The initial uptake of MoO2Cl2 after the inhibitor butylphosphonic acid (100 Pa; a layer with a one-molecule gap in each cell wherever it stays) on clean TiN(100) vs. a-HfO₂ with 6.7 OH/nm² (precursor partial pressure 10 Pa) was studied in transition-state theory on rev-vdW-DF2//r²SCAN+rVV10 (no better than guessing on published processes) (remark: this method missed its lab check on sticking probabilities; first steps on ideal surfaces, not a film's selectivity; one patch of a glass that a learned potential made; the limits are for a further step that takes 1 s or no time; this approach missed its lab check on selectivity; uptake on HfO2 is rough; uptake on TiN(100) is rough), where its lower-bound log₁₀ uptake-rate ratio, TiN(100)/HfO₂, at 250 °C equals -7.7, its lower-bound log₁₀ uptake-rate ratio, TiN(100)/HfO₂, at 400 °C equals -6.2, its lower-bound log₁₀ uptake-rate ratio, TiN(100)/HfO₂, at 550 °C equals -5.2, its log10(r_TiN(100)/r_HfO₂) upper bound (250 °C) equals -3.9, its log10(r_TiN(100)/r_HfO₂) upper bound (400 °C) equals -3.2 and its log10(r_TiN(100)/r_HfO₂) upper bound (550 °C) equals -2.7.